Within DFT-r2SCAN, Sr4InSi3 (space group Pmm2) is found to have a mean atomic volume of 29.9 Å^3/atom.
NdS2 (space group P21/c) was studied in DFT-r2SCAN, where its n-type DOS effective mass equals 0.39 mₑ, its electron effective density of states (Nc) at 300 K equals 6.2e+18 per cm³, its energy separation to the next conduction band equals 1.39 eV, its hole mass equals 0.45 mₑ, its hole density-of-states effective mass equals 1.8 mₑ and its effective density of states at the valence band edge at 300 K equals 6e+19 per cm³.
Within DFT-r2SCAN, Cs2F4OSe (space group No. 63) is found to have an electric field gradient Vzz at F of 11.7 ×10²¹ V/m² and an electric field gradient asymmetry η at the fluorine nucleus of 0.15.
CaIn2Se4 (space group No. 66) was studied in r²SCAN+rVV10, where its electron effective mass m* equals 0.50 mₑ.
HoRb3Sc2Te6 (space group No. 12) was studied in r²SCAN+rVV10 shifted to the HSE06 gap (remark: 4f levels left out), where its calculated E_onset − Eg equals 0.71 eV, its direct absorption onset at α = 10 μm⁻¹ equals 2.53 eV, its absorption coefficient at 589 nm from direct transitions equals 0.00 per μm and its ideal solar cell efficiency for a 0.5 μm thick absorber with direct absorption only equals 9.2 %.
InPd5Te (space group No. 123) was studied in DFT-r2SCAN, where its electric field gradient Vzz at In equals -1.26 ×10²¹ V/m², its electric field gradient asymmetry η at the indium nucleus equals 0.00, its In quadrupolar coupling constant CQ (absolute value) equals 23.5 MHz, its highest-frequency In NQR line equals 3.91 MHz, its electric field gradient Vzz at Te equals 4.89 ×10²¹ V/m² and its electric field gradient asymmetry η at the tellurium nucleus equals 0.00.
Within DFT-r2SCAN, PtSc3 (space group No. 62) is found to have a first-neighbor distance r(Sc–Pt) of 2.64 angstrom.
AsInSeSn (space group No. 156) was studied in r²SCAN+rVV10, where its calculated smallest same-k valence-to-conduction gap with SOC equals 0.38 eV.